pristine Ru(0001), reaction Ru(dmbd)(CO)3 → C9H9O3Ru* + H* (by C-H scission; Ru(dmbd)(CO)3 = tricarbonyl(2,3-dimethylbutadiene)ruthenium) at a full inhibitor layer of aniline (bound by aniline → C6H6N* + ½ H2; 1.9 per nm²), 1.57 nm² surface unit cell, gas-phase pressure of 10 Pa | transition-state theory on optB88-vdW//r²SCAN+rVV10 (remark: not checked against measurements; an unconfirmed saddle; other bonds change too; with estimated vibrations) | log10 of the reverse rate constant in s⁻¹ (250 °C): 8.1 | log10 of the reaction probability per collision (250 °C): 0.0
amorphous HfO2 with 6.7 OH/nm², reaction O-H* + Hf(OtBu)4 → O-Hf(OtBu)3* + tBuOH (Hf(OtBu)4 = tetrakis(tert-butoxo)hafnium) at a full inhibitor layer of acetylacetone (enol) (bound by Hacac + OH* → C5H7O2* + H2O; 3.3 per nm²), less one molecule per cell,, 1.19 nm² surface unit cell, gas-phase pressure of 10 Pa | transition-state theory on HSE06-D3(BJ)//r²SCAN+rVV10 (remark: not checked against measurements; a surface atom is drawn up, over an unknown barrier; an unconfirmed saddle; one patch of a glass that a learned potential made; with estimated vibrations) | log10 of the reverse rate constant in s⁻¹ (250 °C): 9.9 | log10 of the reaction probability per collision (250 °C): -22.4
bare TiN(100), reaction MoF6 → MoF6* (between the inhibitors) at a full inhibitor layer of butanal (bound by butanal → C4H7O* + ½ H2; 5.6 per nm²), 1.78 nm² cell, gas at 10 Pa | transition-state theory on rev-vdW-DF2//r²SCAN+rVV10 (remark: not checked against measurements; from a constrained structure, not a true saddle; the top may be a constrained point on the way into the layer; with estimated vibrations) | log10 of the reverse rate constant in s⁻¹ (400 °C): -1.7 | log10 of the reaction probability per collision (400 °C): -2.5
amorphous Al2O3 with 7.2 OH/nm², reaction O-H* + Mo(NMe2)4 → O-Mo(NMe2)3* + HNMe2 (Mo(NMe2)4 = tetrakis(dimethylamido)molybdenum) at a full inhibitor layer of bis(dimethylamino)dimethylsilane (bound by SiMe2(NMe2)2 + H* → SiC4H12N* + C2H7N; 1.8 per nm²), 1.11 nm² surface unit cell, gas-phase pressure of 10 Pa | transition-state theory on r²SCAN+rVV10 (remark: not checked against measurements; from a constrained structure, not a true saddle; its electronic state is in doubt; one patch of a glass that a learned potential made; the slab has a lower form; with estimated vibrations) | log10 of the reverse rate constant in s⁻¹ (250 °C): 12.6
pristine Mo(110), reaction C3H7Si* → C3H7* + Si* at a full inhibitor layer of trichloro(propyl)silane (bound by Si(nPr)Cl3 → SiC3H7* + 3 Cl*; 2.0 per nm²), simulation cell cross-section 1.54 nm² | transition-state theory on optB88-vdW//r²SCAN+rVV10 (remark: r2SCAN+rVV10 missed its lab check on layers' densities and losses; other bonds change too; the products may lie far above their lowest places) | log10 of the reverse rate constant in s⁻¹ (250 °C): 9.1
pristine W(110), reaction HfCp(NMe2)3 → C11H22HfN3* + H* (by C-H scission; HfCp(NMe2)3 = (cyclopentadienyl)tris(dimethylamido)hafnium) at a full inhibitor layer of methanethiol (bound by MeSH → CH3S* + ½ H2; 8.1 per nm²), less one molecule per cell,, 1.48 nm² surface unit cell, gas-phase pressure of 10 Pa | transition-state theory on rev-vdW-DF2//r²SCAN+rVV10 (remark: not checked against measurements; a product has no bond to the surface, and might desorb; an unconfirmed saddle; the reference layer relaxed to a lower form; with estimated vibrations) | log10 of the reverse rate constant in s⁻¹ (250 °C): 1.5
bare Cu(111), reaction HfCp(NMe2)3 → C11H22HfN3* + H* (by C-H scission; HfCp(NMe2)3 = (cyclopentadienyl)tris(dimethylamido)hafnium) at a full inhibitor layer of pyridine (bound by pyridine → C5H4N* + ½ H2; 4.7 per nm²), less one molecule per cell,, 1.48 nm² cell, gas at 10 Pa | transition-state theory on r²SCAN+rVV10 (remark: not checked against measurements; a product has no bond to the surface, and might desorb; with estimated vibrations) | log10 of the reverse rate constant in s⁻¹ (250 °C): 9.2
amorphous SiO2 with 4.1 OH per nm², reaction O-H* + Hf(OiPr)4 → O-Hf(OiPr)3* + iPrOH (Hf(OiPr)4 = tetraisopropoxohafnium) at a full inhibitor layer of bis(dimethylamino)dimethylsilane (bound by SiMe2(NMe2)2 + H* → SiC4H12N* + C2H7N; 2.1 per nm²), less one molecule per cell,, 1.45 nm² cell, gas at 10 Pa | transition-state theory on rev-vdW-DF2//r²SCAN+rVV10 (remark: not checked against measurements; an unconfirmed saddle; one patch of a glass that a learned potential made; the reference layer relaxed to a lower form; the slab has a lower form; with estimated vibrations) | log10 of the reverse rate constant in s⁻¹ (250 °C): 6.3 | log10 of the reaction probability per collision (250 °C): -1.4
a-Si3N4 slab terminated by NH2 (4.3 nm⁻²) and NH (4.3 nm⁻²), reaction N-H* + HfCpCl3 → N-Hf(C5H5)Cl2* + HCl (HfCpCl3 = trichloro(cyclopentadienyl)hafnium), 1.16 nm² surface unit cell, gas-phase pressure of 10 Pa | transition-state theory on ωB97M-V//r²SCAN+rVV10 (remark: r2SCAN+rVV10 missed its lab check on sticking probabilities; its edge-sharing tetrahedra may be unusually reactive; one patch of a glass that a learned potential made; the adsorbed by-product has given its proton to another atom; the slab has a lower form) | log10 of the reverse rate constant in s⁻¹ (250 °C): 10.5